## FrCsPb₂F₆ (space group Fm3̄m, #225)
MS-PBEl results
hole effective mass (harmonic mean over directions): 0.372 m0

## Sc4InN5 (space group Immm)
GGA-PBEsol results
hole effective mass (harmonic mean over directions): 0.465 m0
Voigt–Reuss–Hill shear modulus: 142.3 GPa
E_Hill: 346.8 GPa
isotropic Poisson ratio (VRH): 0.219
v_L (polycrystal): 8.638 km s⁻¹

## Mg₂ScTaO₆ (space group R3, #146)
GGA-PBEsol results
hole effective mass (harmonic mean over directions): 2.102 m0
Voigt–Reuss–Hill shear modulus: 88.41 GPa
E_Hill: 225.6 GPa
elastic modulus C11: 299.8 GPa
elastic modulus C12: 124.8 GPa

## BiSb3O8 (space group C2)
r²SCAN results
remark: doubtful
hole effective mass (harmonic mean over directions): 3.475 m0

## B4N3P (space group Pm)
GGA-PBEsol results
hole effective mass (harmonic mean over directions): 0.291 m0
Voigt–Reuss–Hill shear modulus: 260.9 GPa
E_Hill: 600.4 GPa
isotropic Poisson ratio (VRH): 0.151
Vickers hardness H_V from an empirical formula: 39.39 GPa

## Zn₄P₂IBr (space group I4̄, #82)
GGA-PBEsol results
remark: doubtful
hole effective mass (harmonic mean over directions): 0.333 m0

## Cd₂SrWO₆ (space group C2/m, #12)
r2SCAN+D3(BJ) results
hole effective mass (harmonic mean over directions): 2.176 m0

## Ca2Zn3Se5 (space group R3m)
LMBJ results
hole effective mass (harmonic mean over directions): 0.764 m0